Computed values

ZnBaO₂(100) surface (Pna2₁), 12.6 Å thick layer by HSE06 -> conduction band minimum below the vacuum level 0.71 eV
RaLi₂GeSe₄(100) surface (I4̄2m), 10.5 Å thick layer by MS0 -> conduction band minimum below the vacuum level 3.72 eV
Pb4SSe2Te (P4/mmm), (110) surface, 15.4 Å film by HSE06 -> conduction band minimum below the vacuum level 3.69 eV
Ga₂HgSe₂, (010)-oriented film, approximately 9 Å in thickness, {11-20}-oriented in the parent hexagonal frame, sulfur in place of the outermost selenium by LDA -> conduction band minimum below the vacuum level 4.35 eV
TiBaF₆(112̄0) surface (R3̄m), 11.1 Å thick layer by vdW-DF3-opt2 -> conduction band minimum below the vacuum level 4.78 eV
MgZnSe2 (Pmc21), (010) surface, 21.3 Å film by PBEsol+D3 -> conduction band minimum below the vacuum level 3.95 eV
VK₃O₄(100) surface (I4̄2m), 8.3 Å thick layer by BLYP -> conduction band minimum below the vacuum level 1.64 eV
Li2TaO3 (C2/m), (010) surface, 8.8 Å film by LAK -> conduction band minimum below the vacuum level 2.52 eV